Formula & Space group & Case & Functional & Remark & Result \\
\hline
ZrIrPtNi & Pmmm, #47 & - & r2SCAN meta-GGA & doubtful: the cells may be in different spin or electronic states, so their differences needn't come from the stated change & density of states within about 0.2 eV of the Fermi energy 0.451 states/eV per atom; average Fermi velocity 3.954 10⁵ m/s \\
Ca$_2$PtAu & Amm2, #38 & - & HSEsol+SOC & - & density of states within about 0.2 eV of the Fermi energy 0.330 states/eV per atom; average Fermi velocity 6.530 10⁵ m/s \\
Rb2ZnF6 & Fm-3m & - & MS-PBEl & doubtful: a missing or small moment may come from starting with too little spin, or none & density of states within about 0.2 eV of the Fermi energy 1.137 states/eV per atom \\
Nb2Mn3Si & R-3m & - & mBEEF & - & density of states within about 0.2 eV of the Fermi energy 0.857 states/eV per atom; spin polarization near the Fermi level -14.70 %; highest spin magnetic moment among all atomic sites 1.988 Bohr magnetons \\
Ag$_4$Al & Immm, #71 & at 5 GPa & AM05 & - & density of states within about 0.2 eV of the Fermi energy 0.238 states/eV per atom \\
TiTaAlC & P63mc & - & DFT-LDA & - & density of states within about 0.2 eV of the Fermi energy 0.346 states/eV per atom \\
In$_2$GaNSb$_2$ & P3m1, #156 & +3% equibiaxial strain in (11$\bar{2}$0) & r2SCAN meta-GGA & doubtful: the average over energy may be far from the value at the Fermi level itself, and can even change the other way & density of states within about 0.2 eV of the Fermi energy 0.193 states/eV per atom \\
YV$_2$Al$_4$ & I4/mmm, #139 & - & LDA (VWN) & - & density of states within about 0.2 eV of the Fermi energy 0.621 states/eV per atom \\